Calculations on GdCuHg7Zn7Se8S8 (Cm) with r2SCANh yield a net magnetic moment of 0.22 μB per atom.
Calculations on monoclinic Sc₅Ir₂O₁₂ (C2/m) with r²SCAN (remark: the magnetic order is undecided) yield a net magnetic moment of 0.16 μB per atom.
Calculations on Hf5Sb3 (I4/mcm) with r²SCAN yield a net magnetic moment of 0.00 μB per atom.
Calculations on cubic Co₄AgSb₁₂ (Im3̄) with r²SCAN yield a net magnetic moment of 0.00 μB per atom.
Calculations on monoclinic Ag (C2/m) with PBEsol yield a net magnetic moment of 0.00 μB per atom.
Calculations on triclinic Na₂Ir(OH)₆ (P1̄) with r2SCAN+rVV10 yield a net magnetic moment of 0.00 μB per atom.
Calculations on trigonal Th₂O₂S (P3̄m1) with PBEsol yield a net magnetic moment of 0.00 μB per atom.
Calculations on B1 InN with r2SCAN+rVV10 yield a net magnetic moment of 0.00 μB per atom.